Simulation summary

Ca3STe2 (space group P-3m1), (11-20) surface, 4.3 Å film | PBEsol | electron affinity 2.38 eV
(110) MgHfNi₂Bi₂ surface (space group I-42d), 4.4 Å thick film | PBEsol | electron affinity 3.87 eV
ZrSnSe4 (space group P2/c), sheet, 1 layer | r2SCAN | electron affinity 5.51 eV
(010) CsOsNO₃ surface (space group Pnma), 10.9 Å thick film | HSE06 | electron affinity 3.56 eV